Computed values

Compound & Symmetry & Method & Remark & ΔH_f [eV per atom] & expt. \\
\hline
VCoSi & Pnma & LAK & doubtful: it includes the strain energy of another functional's geometry & -0.43 & - \\
6R-calcium disilicide & - & r²SCAN & - & -0.43 & formation enthalpy -151.04 kJ/mol \\